DFT results

Compound, System, Method, Remark, Bond length Cl-Mg (to the adsorbate) [Å]
Cl-terminated Si0.5Ge0.5(100)-(2×1) (one Cl per dimer atom), "surface Cl atom (bonded to Mg of the adsorbate; 0.5 Å above the adsorbate-free surface's top heavy atom) beside reacted MgCp2 (turned into C10H10ClMg (with Cl from the slab, on Cl and Si)), coverage 0.82 per nm²", r2SCAN+rVV10, one random arrangement of the alloy; other products may be lower, 2.29